Calculated properties

Formula, Symmetry, System, Functional, Remark, Result
HfPtPd2, "I4/mmm, #139", -, r2SCAN+D3(BJ), -, DOS near EF (about ±0.2 eV) 0.350 states/eV per atom; avg. Fermi velocity vF 5.190 10⁵ m/s
Ru2AuAl3, P4/mmm, "(110) surface, 10.9 Å film", MS0, -, DOS near EF (about ±0.2 eV) 0.288 states/eV per atom
MgRuAs, P-62m, "(10-10) surface, 11.6 Å film", LDA, -, DOS near EF (about ±0.2 eV) 0.610 states/eV per atom
Hf4ZrFe5, "P4/mmm, #123", -, TM, -, DOS near EF (about ±0.2 eV) 0.325 states/eV per atom
V3Ru2Fe2, "R-3m, #166", -, r²SCAN, doubtful, DOS near EF (about ±0.2 eV) 0.954 states/eV per atom; degree of spin polarisation around EF -6.00 %; max. atomic spin moment ms 2.679 μB
hexagonal hafnium diboride, -, "(10-11) slab, 19.2 Å thin film", optB88-vdW, -, DOS near EF (about ±0.2 eV) 0.160 states/eV per atom
Sc3Zn4Al2, "C2/m, #12", "(110) slab, 7.7 Å thin film", r²SCAN, -, DOS near EF (about ±0.2 eV) 0.750 states/eV per atom
Ti3MoGa2, "P4/mmm, #123", "(110) slab, 4.5 Å thin film", r²SCAN, -, DOS near EF (about ±0.2 eV) 1.244 states/eV per atom
V3Ru3Ga2, "R3m, #160", "(11-20) slab, 10.5 Å thin film", r2SCAN+rVV10, -, DOS near EF (about ±0.2 eV) 0.755 states/eV per atom
Ca2Mg3Ag, "P6_3/mmc, #194", "(10-10) slab, 15.8 Å thin film", GGA-PBEsol, -, DOS near EF (about ±0.2 eV) 0.735 states/eV per atom
MgY2, "Cmcm, #63", "(001) slab, 10.8 Å thin film", HSE, -, DOS near EF (about ±0.2 eV) 1.124 states/eV per atom
HfNiP, "Pnma, #62", "(010) slab, 7.3 Å thin film", r2SCAN+rVV10, -, DOS near EF (about ±0.2 eV) 0.773 states/eV per atom
YIrGe, "Pnma, #62", "(110) slab, 5.4 Å thin film", GGA-PBEsol, -, DOS near EF (about ±0.2 eV) 0.519 states/eV per atom
Zr2Sn, -, "(100) surface slab, thickness: approx. 8 Å", SCAN+rVV10, -, DOS near EF (about ±0.2 eV) 1.213 states/eV per atom
Pd4Au3, "Immm, #71", "(010) slab, 5.9 Å thin film", GGA-PBEsol, -, DOS near EF (about ±0.2 eV) 1.321 states/eV per atom
ScAuCuGa, "F-43m, #216", "(110) slab, 11.2 Å thin film", HSE, -, DOS near EF (about ±0.2 eV) 0.348 states/eV per atom
GdCuGa3, "I4mm, #107", -, mBEEF, -, DOS near EF (about ±0.2 eV) 0.248 states/eV per atom; degree of spin polarisation around EF -16.71 %; max. atomic spin moment ms 6.914 μB
plutonium trichloride, "P6_3/m, #176", "(0001) slab, 4.2 Å thin film", GGA-PBEsol, doubtful, DOS near EF (about ±0.2 eV) 1.907 states/eV per atom; degree of spin polarisation around EF 100 %
Ti2Cu3Al, P63/mmc, "(10-10) surface, 4.3 Å film", r²SCAN, -, DOS near EF (about ±0.2 eV) 0.684 states/eV per atom; degree of spin polarisation around EF 31.31 %; max. atomic spin moment ms 1.264 μB
Sr2Ir, -, "(110) surface slab, approx. thickness 8 Å, Co instead of the outermost Ir", mBEEF, -, DOS near EF (about ±0.2 eV) 0.807 states/eV per atom; degree of spin polarisation around EF -35.14 %; max. atomic spin moment ms 1.875 μB
In4SbTe3, I4/mmm, "(100) surface, 6.1 Å film", r²SCAN, -, DOS near EF (about ±0.2 eV) 0.270 states/eV per atom
HfTiMoNi, -, "(110) surface slab, thickness: approx. 9 Å", r²SCAN, -, DOS near EF (about ±0.2 eV) 0.798 states/eV per atom
LaZr2Ga2, "I4/mmm, #139", "(100) slab, 4.3 Å thin film", GGA-PBEsol, -, DOS near EF (about ±0.2 eV) 1.617 states/eV per atom
Ca4Sn2N, -, "(001) surface slab, thickness ≈ 7 Å, indices referred to the ordered cell, Mg substituted for the outermost Ca", MS-PBEl, -, DOS near EF (about ±0.2 eV) 0.315 states/eV per atom